OH-terminated amorphous HfO2 (6.7 OH nm⁻²), Hf(NO3)4 adsorbed on a full inhibitor layer of acetic acid (bound by AcOH + OH* → C2H3O2* + H2O; 6.7 per nm²), less one molecule per cell,, in-plane cell area 1.19 nm²
functional: transition-state theory on r²SCAN+rVV10
remark: not checked against measurements; one patch of a glass that a learned potential made; with estimated vibrations
Arrhenius desorption activation energy of the intact molecule at 250 °C: 1.56 eV
log10 of the pre-exponential factor for molecular desorption in s⁻¹ at 250 °C: 20.7
log10 of the rate coefficient for molecular desorption in s⁻¹ at 150 °C: 2.1
log10 of the rate coefficient for molecular desorption in s⁻¹ at 250 °C: 5.7
log10 of the rate coefficient for molecular desorption in s⁻¹ at 350 °C: 8.1

bare tungsten(110), HfCl4 adsorbed on a full inhibitor layer of benzenethiol (bound by PhSH → C6H5S* + ½ H2; 2.0 per nm²), in-plane cell area 1.48 nm²
functional: transition-state theory on optB88-vdW//r²SCAN+rVV10
remark: not checked against measurements; with estimated vibrations
Arrhenius desorption activation energy of the intact molecule at 250 °C: 0.72 eV
log10 of the rate coefficient for molecular desorption in s⁻¹ at 150 °C: 9.8
log10 of the rate coefficient for molecular desorption in s⁻¹ at 250 °C: 11.4
log10 of the rate coefficient for molecular desorption in s⁻¹ at 350 °C: 12.5

bare ruthenium(0001), bis(ethylcyclopentadienyl)ruthenium adsorbed on a full inhibitor layer of (tert-butyl)(dimethylamino)dimethylsilane (bound by SiMe2(tBu)(NMe2) → SiC8H20N* + ½ H2; 1.9 per nm²), in-plane cell area 1.57 nm²
functional: transition-state theory on r²SCAN+rVV10
remark: not checked against measurements; with estimated vibrations
Arrhenius desorption activation energy of the intact molecule at 250 °C: 0.75 eV
log10 of the pre-exponential factor for molecular desorption in s⁻¹ at 250 °C: 18.2
log10 of the rate coefficient for molecular desorption in s⁻¹ at 150 °C: 9.3
log10 of the rate coefficient for molecular desorption in s⁻¹ at 250 °C: 11.1
log10 of the rate coefficient for molecular desorption in s⁻¹ at 350 °C: 12.2

OH-terminated amorphous SiO2 (4.1 OH nm⁻²), bis(1-dimethylamino-2-propoxo)copper adsorbed, in-plane cell area 1.45 nm²
functional: transition-state theory on HSE06-D3(BJ)//r²SCAN+rVV10
remark: not checked against measurements; one patch of a glass that a learned potential made; the slab has a lower form
Arrhenius desorption activation energy of the intact molecule at 250 °C: 2.09 eV
log10 of the rate coefficient for molecular desorption in s⁻¹ at 150 °C: -4.8
log10 of the rate coefficient for molecular desorption in s⁻¹ at 250 °C: -0.1
log10 of the rate coefficient for molecular desorption in s⁻¹ at 350 °C: 3.2
log10 of the rate coefficient for molecular desorption in s⁻¹ at 450 °C: 5.5